{"formula": "cubic Pt3Zn5Sn2 intermetallic", "sg": "I-43m", "xc": "DFT-r2SCAN", "magnetic moment per atom [Bohr magnetons per atom]": 0.0}
{"formula": "rhombohedral PbNi2TiO6 (lead nickel titanium oxide)", "sg": "R3", "xc": "r2SCAN+U", "calculated band gap Eg [eV]": 1.8}
{"formula": "rhombohedral La2SbSe (10-14)", "sg": "R-3m", "xc": "DFT-r2SCAN", "vacuum work function [eV]": 2.9}
{"formula": "orthorhombic Ca3Lu2CrFe4C10", "sg": "Amm2", "case": "double counting: fixed, bands: r2scan, kelvin: 600", "xc": "r2SCAN+DMFT at 600 K with a fixed double counting, paramagnetic", "gap in the paramagnetic DMFT spectral function [eV]": 0.0, "DMFT mass enhancement 1/Z": 1.50, "largest long-lived local moment along one axis in paramagnetic DMFT [μB]": 0.50, "largest DMFT instantaneous on-site magnetic moment (z component) [μB]": 1.96}